According to r2SCAN+rVV10, a shorted capacitor of wurtzite Zn0.67Mg0.33O (0001) between Mo-ended MoN(0001) electrodes (8 cation planes thick, ordered alloy with zigzag chains of the rarer cation, NiAs-type MoN strained to fit the film, single domain, at the interface that the polarization points toward) (remark: not checked against measurements; an interface reacted; the film reconstructed here) has an interfacial O–Mo contact density (O in the film, Mo in the electrode) of 11.0 per nm², a shortest O(film)–Mo(electrode) distance of 2.17 Å, an average O(film)–Mo(electrode) contact distance of 2.20 Å, an interfacial Zn–Mo contact density (Zn in the film, Mo in the electrode) of 22.0 per nm², a shortest Zn(film)–Mo(electrode) distance of 2.64 Å and an average Zn(film)–Mo(electrode) contact distance of 2.83 Å.